Computed values

compound; case; functional; remark; result
free-standing (101) slab of monoclinic (P21/c) Hf0.5Zr0.5O2 with 3 cation layers; layered order with Hf and Zr each on every other plane, no surface passivation; PBEsol on r2SCAN+rVV10 geometries; "not checked against measurements; the film left that phase as it relaxed, and what it became depends on the search"; magnitude of the vacuum-level step across the film 0.10 eV
freestanding anatase (I41/amd) TiO2 (100) slab with 8 cation layers; double-sided adsorption, 4 NH3 per side per (2×1) cell of 72 Å²; r2SCAN on r2SCAN+rVV10 geometries; "not checked against measurements; sensitive to the arrangement of H"; magnitude of the vacuum-level step across the film 0.00 eV
freestanding (110)-oriented tetragonal ZrO2 (P42/nmc) thin film with a thickness of 6 cation layers; indexed using lattice constants 3.6 × 3.6 × 5.2 Å, O-to-N exchange, 1 × (3 O out, 2 N in) per face per lateral cell of 26 Å²; LDA on r2SCAN+rVV10 geometries; "not checked against measurements; it may have no barrier to the lower form; only metastable"; magnitude of the vacuum-level step across the film 0.01 eV
free-standing (-111) slab of monoclinic (P21/c) HfO2 with 6 cation layers; after adsorption of 2 H2O per 44 Å² on each of the two surfaces; r2SCAN on r2SCAN+rVV10 geometries; "not checked against measurements; sensitive to the arrangement of H"; magnitude of the vacuum-level step across the film 0.00 eV
freestanding (111)-oriented cubic fluorite CeO2 (Fm-3m) film 5 cation layers thick; after adsorption of 5 HF per 51 Å² on each of the two surfaces; r2SCAN+rVV10; "not checked against measurements; some molecules are loosely bound and turn easily; sensitive to the arrangement of H"; "magnitude of the vacuum-level step across the film 0.00 eV; shift in bulk-based ionization potential from the bare-slab value (averaged over both surfaces) 1.37 eV"